Calculated properties

| Compound | Symmetry | Functional | Energy of formation [eV per atom] |
|---|---|---|---|
| olivine-type LiMnAsO4 | - | r2SCAN+U | -1.95 |
| CsAg4Pb3Cl12 | R32 | r2SCAN+rVV10 | -1.06 |
| C12H10Cl2HgN4 | P-1 | r2SCAN+rVV10 | -0.05 |
| Mg3Pt4Al7 | C2/m | DFT-r2SCAN | -0.75 |
| C16H16ClNO2S2 | Pc | r2SCAN+rVV10 | -0.14 |
| La3AuAl3 | C2/m | DFT-r2SCAN | -0.56 |
| CsKNaCl3 | P21/m | r2SCAN+rVV10 | -2.22 |
| La3O2Se2 | C2/m | DFT-r2SCAN | -2.98 |
| Gd5As2O10I | C2/m | DFT-r2SCAN | -2.98 |
| ScVSn | P4/nmm | DFT-r2SCAN | -0.42 |
| ZnPSeS2 | C2/m | r2SCAN+rVV10 | -0.48 |
| Ir5ZnAl4 | P4/mmm | DFT-r2SCAN | -0.92 |
| Zr2Ti5Co2Ni | P4/mbm | DFT-r2SCAN | -0.20 |
| Ca2PtCu3Al4 | P-4m2 | DFT-r2SCAN | -0.47 |
| InAlF6 | P-31c | DFT-r2SCAN | -3.33 |
| Sc3AgGa12 | P4/mmm | DFT-r2SCAN | -0.33 |